First-principles data

At the DFT (LDA) level, BaO in F-43m shows an energy per atom referenced to the P63mc structure of -0.35 meV/atom.